| Compound | Symmetry | System | Theory | Remark | Ionization energy [eV] |
|---|---|---|---|---|---|
| Cu2HgSiSeTe3 | Cm, #8 | (010) facet, 12.8 Å film | HSEsol | doubtful: the cells may differ in a second way, such as a distortion that only some of them made, so their differences needn't come from the stated change | 5.78 |
| SrV2O6 | C2/c, #15 | (001) facet, 5.6 Å film | r2SCAN | - | 8.36 |
| HgZn2S2Se | R3m, #160 | (11-20) facet, 9.8 Å film | LDA | - | 5.70 |
| BaCaPb | P4/nmm | (001) surface, 8.4 Å film | PBEsol | - | 2.16 |
| BiSeBr | - | As at the Se position in a sheet, 1 in 12 | r2SCAN | doubtful | 6.24 |
| CsClF6 | R-3, #148 | (11-20) facet, 7.9 Å film | r2SCAN+SOC | - | 8.14 |
| Al2Te3 | Cc, #9 | (010) facet, 6.3 Å film | MGGAC | - | 5.82 |
| Cs2LaAgI6 | P-3m1 | (10-10) surface, 7.2 Å film | HSE06 | - | 5.72 |
| InGaAl3P5 | R3m, #160 | (11-20) facet, 3.9 Å film | PBEsol | - | 5.83 |
| PbGeTeO6 | P312 | (11-20) surface, 7.7 Å film | r2SCAN+rVV10 | - | 7.43 |
| FeAsSe | P21/c, #14 | (010) facet, 8.7 Å film | HSE06 | - | 4.63 |
| Hf3N4 | R-3m, #166 | (11-20) facet, 8.5 Å film | r2SCAN+SOC | - | 3.45 |